{"formula": "ZrTiO4", "sg": "I-4m2", "observed": "ZrTiO4 (Pbcn): formation enthalpy -2024.1 kJ/mol (298 K)", "xc": "DFT-PBEsol", "E_f [eV per atom]": -3.31}
{"formula": "orthorhombic Re2FeCu", "sg": "#25", "case": "-2.4% [001] uniaxial strain", "xc": "MACE-MPA-0 (machine-learned potential)", "mean atomic volume [Å³ per atom]": 13.3}
{"formula": "orthorhombic BaSrZr2O6", "sg": "#25", "case": "+1.2% [001] uniaxial strain", "xc": "DFT (LDA)", "cell length a [Å]": 4.113, "unit-cell parameter b [Å]": 8.217, "unit-cell parameter c [Å]": 4.195, "ρ [g/cm^3]": 5.896, "avg. NN distance r_NN [Å]": 2.185, "minimum first-shell distance around Zr [Å]": 2.028}
{"formula": "trigonal LuCuNI", "sg": "#156", "xc": "DFT-PBEsol", "lowest q = 0 optical phonon frequency ν_opt (minus sign if imaginary) [cm-1]": 49.13}
{"formula": "fluorite-type NiSi2", "case": "+2% [111] uniaxial strain", "xc": "DFT (LDA)", "DOS within ~0.2 eV of E_F [states/eV per atom]": 0.291, "average Fermi velocity [10⁵ m/s]": 6.582, "strain energy E_s [meV per atom]": 3.611, "uniaxial stress σ (positive in tension) [GPa]": 4.274}
{"formula": "Hf2GeSiO8", "sg": "I-4", "case": "+1.5% uniaxial strain along [100]", "xc": "DFT-PBEsol", "calculated lowest direct band-gap energy E_dir [eV]": 4.616}
{"formula": "HgZn3S4", "sg": "P-4m2", "case": "-1.2% biaxial strain in the (001) plane", "xc": "CHGNet 0.3.0 (machine-learned potential)", "mean atomic volume [Å³ per atom]": 21.6}
{"formula": "hexagonal La2O3", "case": "uniaxial [0001] strain of +2%, laterally clamped", "xc": "SevenNet-l3i5+D3(BJ) (machine-learned potential)", "strain energy E_s [meV per atom]": 2.543, "uniaxial stress σ (positive in tension) [GPa]": 2.487}
{"formula": "orthorhombic ordered Sn0.5Ge0.5N", "sg": "#46", "case": "+1.5% biaxial strain in (001), no Poisson relaxation", "xc": "HSE06@PBE", "calculated E_g [eV]": 1.25}
{"formula": "rhombohedral FeNiO3", "sg": "#148", "case": "(10-10) biaxial strain, ε = +2%", "xc": "DFT-PBE", "unit-cell parameter c [Å]": 13.67, "ρ [g/cm^3]": 5.640, "avg. NN distance r_NN [Å]": 1.899, "minimum first-shell distance around Fe [Å]": 1.876, "longest Fe bond length in the first coordination shell [Å]": 2.062, "ε_⊥ (normal to the (10-10) plane) [%]": 0.540}
{"formula": "orthorhombic In3AlP3Sb", "sg": "#38", "xc": "DFT (LDA)", "calculated E_g [eV]": 0.28}
{"formula": "GaAlN2", "sg": "P3m1", "case": "+3% uniaxial strain along [0001]", "xc": "DFT-PBEsol", "cell length a [Å]": 3.130, "unit-cell parameter c [Å]": 5.248, "ρ [g/cm^3]": 4.652, "avg. NN distance r_NN [Å]": 1.922, "minimum first-shell distance around N [Å]": 1.910, "longest N bond length in the first coordination shell [Å]": 1.992}
{"formula": "VCo2Ge", "sg": "Fm-3m", "case": "at 12 GPa", "xc": "DFT-PBEsol", "mean atomic volume [Å³ per atom]": 11.0}
{"formula": "orthorhombic LaCrGa4", "sg": "#51", "xc": "DFT-PBE", "calculated band gap on the k-point mesh, which may exceed the true gap (0 if below 0.1 eV) [eV]": 0.00}
{"formula": "HgZnSn2O6", "sg": "R3", "xc": "DFT-PBE", "mean atomic volume [Å³ per atom]": 12.9}
{"formula": "rhombohedral Mg2GeSiO6", "sg": "#146", "case": "(0001) biaxial strain, ε = +1%", "xc": "rigid-ion Morse (force field)", "mean atomic volume [Å³ per atom]": 9.7}
{"formula": "rhombohedral LiBiTiSnO6", "sg": "#146", "case": "uniaxial [11-20] strain of +2.25%, laterally clamped", "xc": "HSEsol", "calculated lowest direct band-gap energy E_dir [eV]": 3.546}
{"formula": "rock-salt TiN", "sg": "#225", "case": "+2.25% biaxial strain in (001), no Poisson relaxation", "xc": "GFN1-xTB (tight binding)", "remark": "without LO-TO splitting", "highest phonon wavenumber at q = 0 (without LO–TO splitting) [cm-1]": 284}
{"formula": "hexagonal Y2CrMnO6", "sg": "#187", "xc": "DFT-PBEsol", "DOS within ~0.2 eV of E_F [states/eV per atom]": 0.251, "DOS spin polarization near E_F [%]": 99.65, "maximum site-projected spin moment [Bohr magnetons]": 3.545}
{"formula": "trigonal TaSi2C3", "sg": "#156", "case": "+3% [0001] uniaxial strain", "xc": "DFT-PBE", "DOS within ~0.2 eV of E_F [states/eV per atom]": 0.429}
{"formula": "Ba2HfTiO6", "sg": "P4/mmm", "xc": "PET-MAD-S 1.6 (machine-learned potential)", "remark": "doubtful: the cells may differ in a second way, such as a distortion that only some of them made, so their differences needn't come from the stated change", "ΔE vs. Pmm2 order [meV per atom]": 4.782}
{"formula": "tetragonal AlBP2", "sg": "#115", "xc": "MACE-MPA-0 (machine-learned potential)", "E_f [eV per atom]": -0.25}
{"formula": "IrMoO4", "sg": "Cmmm", "case": "at 20 GPa", "xc": "r2SCAN+rVV10", "remark": "not the ground state", "density of states at the Fermi energy [states/eV per atom]": 0.179, "DOS spin polarization near E_F [%]": 44.47, "maximum site-projected spin moment [Bohr magnetons]": 0.704}
{"formula": "rhombohedral GaAlAsSb", "sg": "#160", "xc": "DFT-PBEsol", "E_f [eV per atom]": -0.23}